Calculated properties

Crystal; Method; Remark; Kubo-Greenwood dc resistivity at T = 300 K [μΩ cm]
amorphous CuN (atomic ratio Cu:N = 68:32); r2SCAN; a learned potential made the glass; 424
ZrTaSi glass (atomic ratio Zr:Ta:Si = 60:34:6); r2SCAN; a learned potential made the glass; 153
WMoB glass (atomic ratio W:Mo:B = 57:12:31); r2SCAN; a learned potential made the glass; 157
LaTiCaW glass (atomic ratio La:Ti:Ca:W = 44:26:24:6); r2SCAN; "a learned potential made the glass; the alloy has partly unmixed"; 190
CaZrMgB glass (atomic ratio Ca:Zr:Mg:B = 68:20:5:7); r2SCAN; "a learned potential made the glass; the alloy has partly unmixed"; 117
amorphous MoTiN (atomic ratio Mo:Ti:N = 47:20:33); r2SCAN; a learned potential made the glass; 189
WCuAl glass (atomic ratio W:Cu:Al = 59:29:12); r2SCAN; "a learned potential made the glass; some cells are partly ordered"; 165
amorphous Ni50Zr50; r2SCAN; a learned potential made the glass; 170